Formula  Symmetry  Case  Functional  Bulk modulus [GPa]  experiment
ScAs  No. 225  keeping the ScSb lattice  DFT (PBEsol)  35  -
GeZrO4  P4/nbm  -  MACE-MPA-0 (machine-learned potential)  219  GeZrO4 (I41/a): bulk modulus 238 GPa